DFT results

| compound | symmetry | functional | magnetic polarization J [T] | spin polarization P at the Fermi energy [%] |
|---|---|---|---|---|
| Cs3RbSc2Br9 | P-3m1 | r2SCAN+rVV10 | 0.021 | 100 |
| Rb5US6 | C2/m | r2SCAN+rVV10 | 0.030 | -99 |